formula; space group; theory; result
CsCl-type CeHg; -; r²SCAN; atomization energy per atom 2.61 eV per atom
HfTi2; P6/mmm; r²SCAN; atomization energy per atom 5.25 eV per atom
Zr5Nb9C4; P4mm; r²SCAN; "atomization energy per atom 6.90 eV per atom; DOS at the Fermi level 0.849 per eV per atom"
KMoF4; Immm; GGA-PBE; atomization energy per atom 4.50 eV per atom